Simulation summary

Crystal  Symmetry  Case  Theory  Remark  Result
Si2CN4  Aea2, #41  point defect Mo_C  DFT-HSE06  less sure for a partly filled d or f shell; the host's gap may be too narrow  (−/2−) double acceptor level above the valence band 4.28 eV; (−/2−) double acceptor level below the conduction band 1.50 eV
indium gallium oxide (amorphous, 2 In per 1 Ga)  -  24 Ga atoms, undefected host, quenched structure no. 8  DFT-r2SCAN  not checked against measurements; a learned potential made the glass  initial-state Ga 1s core-level shift (CLS) from the mean binding energy of all Ga sites, averaged over the 10 with 4 O nearest neighbours 0.01 eV; initial-state Ga 1s core-level shift (CLS) from the mean binding energy of all Ga sites, averaged over the 12 with 5 O nearest neighbours -0.02 eV
indium zinc oxide (amorphous, 1 In per 2 Zn)  -  O atom (bonded to 1 In and 3 Zn; 3.25 Å from the defect) at interstitial H (charge -1; as H on metal; nearest metals Zn at 1.6 Å, Zn at 1.7 Å, In at 2.8 Å, Zn at 2.8 Å and Zn at 3.3 Å)  DFT-r2SCAN  such values missed their lab check; a learned potential made the glass; usually not the lowest form at this charge  nuclear quadrupole coupling constant C_Q of ¹⁷O -1.37 MHz; EFG asymmetry parameter η 0.23
2H-AlN  -  Si_Al-Y_Al pair, charge 0, spin 1/2, about C1 symmetry, nucleus: Al with 4 N at 1.88 to 1.90 Å, 3.12 Å from the atom with the most spin  DD-PBE0 on HSE06 geometries  the isotropic part lacks core polarization  ²⁷Al Fermi contact coupling A_iso 55.2 MHz; b(²⁷Al) = (A_∥ − A_iso)/2 2.60 MHz
reaction Me-amd* → CH3CNCH3* + CH3N* on Al-terminated Ni2Al3(10-11)  -  Me-amd: N,N'-dimethylacetamidinate  harmonic transition-state theory on RPBE//rev-vdW-DF2  -  lg(k_fwd/s⁻¹) at 200 °C 4.1; lg(k_fwd/s⁻¹) at 300 °C 5.6; lg(k_fwd/s⁻¹) at 400 °C 6.6; log10(k_rev/s⁻¹) at 300 °C, per site at unit coverages 3.9
indium gallium oxide (amorphous, 1 In per 5 Ga)  -  O atom (bonded to 1 In and 2 Ga; 3.20 Å from the defect) at interstitial H (charge +1; as a hydroxyl; nearest metals Ga at 2.4 Å, Ga at 2.5 Å, Ga at 2.9 Å, In at 3.0 Å and Ga at 3.1 Å)  DFT-r2SCAN  such values missed their lab check; a learned potential made the glass; includes a lasting rearrangement of the glass  nuclear quadrupole coupling constant C_Q of ¹⁷O 3.94 MHz; EFG asymmetry parameter η 0.31
perovskite BaZrO3 with 1 Mg_Zr and 2 Ta_Zr substitutions in 8 formula units  -  lowest-energy config. found, stress = 0, SG P4/m, pseudocubic a ≤ b ≤ c  DFT-PBEsol  the same calculation in r2SCAN+rVV10 missed its lab check  frequency of the a-polarised soft phonon 108 1/cm; soft-mode frequency ω_s in the b direction 76 1/cm; soft-mode frequency along the c axis 76 1/cm; relative contribution of the soft mode to the lattice dielectric constant along a 0.32; soft-mode fraction of the ionic dielectric constant along b 0.15; Δε_soft/ε_ion along c 0.15
alpha-Al2O3  R-3c, #167  point defect Pt_i, charge +1, spin 1/2, about C1 symmetry, nucleus: O with 4 Al at 1.86 to 1.99 Å, 2.48 Å from the atom with the most spin  r²SCAN on HSE06 geometries  -  quadrupolar coupling constant χ of oxygen-17 2.91 MHz; net unpaired spin inside the atomic Voronoi polyhedron -0.010 electrons
monoclinic HfO2  P2_1/c, #14  Sr_Hf-W_Hf pair, charge +1, spin 1/2, about C1 symmetry, nucleus: O with 1 O at 2.07 Å and 4 Hf at 2.21 to 2.49 Å, 2.07 Å from the atom with the most spin  r²SCAN on HSE06 geometries  this charge is never the stable one  quadrupolar coupling constant χ of oxygen-17 -6.28 MHz; net unpaired spin inside the atomic Voronoi polyhedron 0.431 electrons
4H-SiC  -  Be_Si-Cl_C pair, 4H polytype, charge 0, spin 1/2, on the hexagonal site of C and the quasi-cubic site of Si, about C1 symmetry, nucleus: C with 4 Si at 1.83 to 1.90 Å, 1.83 Å from the atom with the most spin, the lower in isotropic coupling's size of 2 such  DD-PBE0 on HSE06 geometries  -  isotropic ¹³C hyperfine coupling constant 22.7 MHz; b(¹³C) (where A∥ = a + 2b) 2.23 MHz; net unpaired spin inside the atomic Voronoi polyhedron 0.030 electrons
thermal ALD of Ru on Ru(10-11) from Ru(chd)(CO)3, then O2, then H2  -  doses: 10 Pa for 2 s then 100 Pa for 10 s then 100 Pa for 10 s, with 5 s purges, chd: 1,3-cyclohexadiene  a mean-field microkinetic model on optB88-vdW//rev-vdW-DF2 (worse than guessing on published processes)  this model missed its lab check; the precursor already loosens a ligand as it lands; the model has no sink for the precursor's carbon, so any that stays limits growth; saturation is unsure, as dense layers rebuild the surface  T_min of the ALD window (scan range 50–400 °C) 50 °C
the reaction hfac* + CH3OH* → Hhfac* + CH3O* on Ir(211)  -  Hhfac: hexafluoroacetylacetone (enol), hfac: hexafluoroacetylacetonate  rev-vdW-DF2  this method missed its lab check  activation energy relative to the separately adsorbed reactants 0.18 eV